Calculated properties

Σ9 (111)/(-1-15)[1-10] asymmetric tilt grain boundary in rock-salt TiN by r2SCAN (remark: a lower structure may exist) -> distance from the center of the largest interstitial hole to the nearest nucleus 2.15 Å
a-InGaZnO (In:Ga:Zn = 4:2:3) with one O atom replaced by N, charge +1, as N bonded to an O, with O bonded to Ga at 1.86 Å, Zn at 2.26 Å, and N bonded to Zn at 1.92 Å, Ga at 1.93 Å, In at 2.29 Å by r2SCAN (remark: a learned potential made the glass) -> O-N bond length 1.492 Å, highest defect-mode frequency in the harmonic, fixed-host approximation 844 1/cm, Bader charge on that O atom -0.88 e, Bader charge on that N atom -0.89 e
low-density amorphous InGaZnO4 (4.75 g/cm³), O atom (bonded to 2 Ga and 1 Zn; 3.74 Å from the defect) at interstitial H (charge -1; as a hydroxyl; nearest metals Zn at 2.5 Å, In at 2.7 Å, In at 2.7 Å, Ga at 2.9 Å and Ga at 3.6 Å) by HSE06 on r2SCAN geometries (remark: such values missed their lab check; a learned potential made the glass; it may ionize in a larger cell; metals trap two of the electrons, and in HSE06 such forms are almost never as stable as charge +1) -> C_Q(¹⁷O) 4.27 MHz
columbium (Im-3m), suspended (110)-oriented film, 1.17 nm in thickness,, 5 ML, T = 300 K, I ∥ [1-1-1] by RPBE on rescaled r2SCAN geometries (remark: not checked against measurements) -> ballistic electrical conductance per unit width with a rigid -0.2 eV shift of the Fermi level 23.1 G₀/nm, ballistic electrical conductance per unit width with a rigid -0.1 eV shift of the Fermi level 21.9 G₀/nm, ballistic electrical conductance per unit width with a rigid +0.1 eV shift of the Fermi level 19.3 G₀/nm, ballistic electrical conductance per unit width with a rigid +0.2 eV shift of the Fermi level 18.4 G₀/nm
alpha-ThSi2-type LaGe2 (I41/amd), r2SCAN structure by LAK + Boltzmann transport with a constant mean free path (remark: the same calculation in r2SCAN missed its lab check) -> apparent charge-carrier density from the modulus of the mean Hall constant at 295 K 1.17 ×10²² cm⁻³, μH/λ at 295 K (mean free path λ in nm) 2.96 cm²/(V s)
wz-GaN:Zn,Ti with 12.5% Zn and 12.5% Ti as percentages of all cation sites, no applied stress, one SQS realization with cell contents Ga36Zn6Ti6N48 by LDA (remark: not checked against measurements) -> kt² 2.7 %
monoclinic hafnium(IV) oxide, Ir substitutional on Hf (IrHf), charge -3, atom: Ir with 4 O at 2.01 to 2.08 Å and 1 Hf at 2.66 Å, part of the defect by HSE06 ΔSCF on r2SCAN geometries (remark: such values missed their lab check, which had only other elements; the frozen core may make Ir's shifts too large) -> Ir 4f core-level shift with respect to Ir_Hf in the -1 charge state -3.01 eV
clean (0001) surface of ruthenium, reaction [C6H6N]* + AlMe3 → Me* + [C6H6N]AlMe2* (AlMe3 = trimethylaluminium) at a full inhibitor layer of aniline (bound by aniline → C6H6N* + ½ H2; 1.9 per nm²), A = 1.57 nm² per cell by rev-vdW-DF2//r2SCAN+rVV10 (remark: not checked against measurements; a higher saddle may lie on the way; from a constrained structure, not a true saddle) -> TS energy relative to separated reactants -0.99 eV, reaction barrier from the adsorbed state 0.32 eV
bixbyite In2O3 (Ia-3), Mo on In's site, on the In site with 6 O neighbours at a mean 2.19 Å, net spin 0 μB at charge +3 and 1 μB at charge +2 by r2SCAN (remark: the host also self-traps holes; such energies were too low in their lab check) -> vertical PL energy, valence band hole captured by the defect at q = +2 0.31 eV
Pd_5 on clean β-Mo2N(001), minimum-energy configuration found, non-reacted with the surface by PBEsol (remark: the same calculation in r2SCAN+rVV10 missed its lab check) -> cluster binding energy per atom vs. separated adatoms on the surface (positive = bound) 0.04 eV, E_detach (one atom to an isolated adatom) 0.44 eV, energy per atom relative to the bulk metal -0.06 eV, binding energy per atom relative to free atoms (positive = bound) 4.51 eV
the reaction cyclo[C(CHCH3)CHCHCHCHCH]* → cyclo[C(CHCH2)CHCHCHCHCH]* + H* on Mo(321) by r2SCAN+rVV10//rev-vdW-DF2 (remark: not checked against measurements) -> reaction energy at infinite separation of the adsorbed species -0.61 eV
an extra F atom in amorphous Ti35Si22N43, mean over cells, most stable site half filled in equilibrium with ideal F2 gas by r2SCAN (remark: not checked against measurements; the glass itself settled at a site, which makes this unsure; a learned potential made the glass) -> log₁₀ P (gas pressure P in bar) at 25 °C -139.8, log₁₀ P (gas pressure P in bar) at 100 °C -110.1, log₁₀ P (gas pressure P in bar) at 400 °C -57.4
gas-phase dissociative ionization e⁻ + SbH2(NEtMe) → SbH2 + NEtMe⁺ (rearranged) + 2 e⁻ by ωB97M-V//ωB97X-D3(BJ) (remark: not checked against measurements) -> thermodynamic energy threshold E_thr at 0 K 7.17 eV
a free-standing (100) film of 6 cation layers cut from polar orthorhombic (Pca21) ZrO2, polar axis c, with 2 HF taken up on each face per 26 Å² cell by r2SCAN+rVV10 (remark: not checked against measurements) -> cation layer 1 effective coordination number (layers numbered from the surface, mean of top and bottom) 6.7, cation layer 2 effective coordination number (layers numbered from the surface, mean of top and bottom) 6.8, cation layer 3 effective coordination number (layers numbered from the surface, mean of top and bottom) 6.8
InAs (F-43m), As on In's site at the antiphase boundary on (110), after sliding sideways from the ideal structure, charge 0 by r2SCAN -> Q_Bader(As), site nearest the fault plane -0.02 e, nearest-neighbour distance of As at the site closest to the fault plane 2.535 Å, Bader charge of As far from the fault 0.26 e, As nearest-neighbour distance far from the fault plane 2.619 Å, V_rel (far from the fault) 0.8 Å^3
polar orthorhombic Hf0.5Zr0.5O2 (S.G. 29, Pca21), 3.12% O site vacancies, uncompensated, (111) film, εxx = εyy = -2%, single SQS cell (Hf16Zr16O62) by r2SCAN+rVV10 -> effective coordination number of Hf 6.7, mean bond length of hafnium atoms 2.118 Å, effective coordination number of Zr 6.4, mean bond length of zirconium atoms 2.126 Å, effective coordination number of O 3.4, mean bond length of oxygen atoms 2.120 Å
MoBr4 adsorbed on Si-terminated tetragonal MoSi2(112) by detailed balance with unit sticking on optB88-vdW//rev-vdW-DF2 (remark: the same calculation in rev-vdW-DF2 missed its lab check on binding energies) -> log10(kd/s⁻¹) for desorption at 200 °C -12.8, log10(kd/s⁻¹) for desorption at 300 °C -7.5, log10(kd/s⁻¹) for desorption at 400 °C -3.8
P42/nmc-phase HfO2 whose cation sites are 3.12% Ba and whose O sites are 1.56% vacant, the vacancies compensating the dopant, no applied stress, one SQS realization with cell contents Hf31BaO63 by r2SCAN+rVV10 (remark: this method missed its lab check; the tetragonal cell is distorted, and is tetragonal only on average) -> orientationally averaged static dielectric constant, clamped cell 34.0, lowest principal static dielectric constant at constant strain 26.8, middle eigenvalue of the static dielectric tensor at fixed strain 30.7, largest principal static dielectric constant at fixed strain 44.5
Zr3Te (I-4), r2SCAN structure by r2SCAN -> a-axis ρ₀λ figure of merit in the constant-mean-free-path approximation 39.3 ×10⁻¹⁶ Ω m², (ρ₀λ)_c, constant mean free path 51.1 ×10⁻¹⁶ Ω m², resistivity-mean free path product ρλ in the constant-λ approximation (from the orientationally averaged conductivity) 42.6 ×10⁻¹⁶ Ω m²
initially clean Ni(111) after adsorption of 14.4 S atoms per nm², surface area of 0.62 nm² per cell by r2SCAN+rVV10 (remark: a rebuilt layer, which a real surface needn't reach) -> initial mean Bader charge of surface Ni later bonded to 1 added S 0.05 e, mean Bader charge of surface Ni bonded to 1 added S, after modification 0.06 e, pre-modification average Ni–Ni back-bond distance (bonds that remain unbroken) at surface Ni sites that bind 1 added S 2.450 Å, final mean length of surviving Ni–Ni back bonds at surface Ni coordinated by 1 added S 2.469 Å
magnesium monoxide (Fm-3m), Cl substitutional on O (ClO), q = +1, without phonon-carrier scattering by HSE06 (partly with r2SCAN force constants) + T-matrix and Boltzmann transport (remark: the same calculation in r2SCAN missed its lab check on dopants that give free carriers; the defect's scattering is probably a little low) -> defect density required to reduce the lattice thermal conductivity by 10% at 300 K 4e+19 cm⁻³, defect density required to reduce the lattice thermal conductivity by 50% at 300 K 8.6e+20 cm⁻³
near-interfacial V_O in an amorphous Al2O3/In3GaZn2O8 bilayer, both layers amorphous, layer: amorphous Al2O3, distance from interface 2: 2.1 Å, bonded atoms: 2 Al, Fermi level: VBM of a-In3GaZn2O8, reference: O2 molecules by r2SCAN (remark: one site in one model; not checked against measurements) -> defect formation energy E_f for q = +1 4.33 eV, defect formation energy E_f for q = 0 5.99 eV
the gas-phase abstraction Mo(PhEt)2 + OH → Mo(cyclo[C(CHCH3)CHCHCHCHCH])(PhEt) + H2O, PhEt: ethylbenzene by ωB97M-V//ωB97X-D3(BJ) (remark: this method missed its lab check on transition metals' reaction enthalpies) -> ΔH of reaction at 298 K -120.8 kJ mol⁻¹, free enthalpy of reaction ΔrG at 100 °C and 1 bar -129.5 kJ mol⁻¹, free enthalpy of reaction ΔrG at 200 °C and 1 bar -132.0 kJ mol⁻¹, free enthalpy of reaction ΔrG at 300 °C and 1 bar -134.7 kJ mol⁻¹, free enthalpy of reaction ΔrG at 400 °C and 1 bar -137.3 kJ mol⁻¹
pristine rhodium (111) substrate, surface Rh atom (bonded to H and 9 Rh, and to C of the adsorbate; 0.1 Å above the adsorbate-free surface's top heavy atom) beside reacted AlMe2Cl (split into CH3AlCl (on Rh) and CH3 (on Rh)), adsorbate coverage of 1.01 per nm² by RPBE ΔSCF on r2SCAN+rVV10 geometries (remark: its lab check passed, but had no case like this; other products may be lower) -> Rh 3d5/2 XPS peak position on a Fermi-referenced binding-energy scale calibrated with one measured line 307.06 eV, XPS chemical shift of Rh 3d5/2 from the substrate component -0.16 eV